Calculated properties

According to r2SCAN+rVV10, RbBaAsSe4 (P21/m) has an electron effective mass of 0.75 m_e. At the r2SCAN + SOC level, BiAlO4 (Cmmm) shows a valence spin splitting of 0.00 meV, a valence spin splitting coefficient α of 0.00 eV Å, a conduction spin splitting of 0.00 meV and a conduction spin splitting coefficient α of 0.00 eV Å.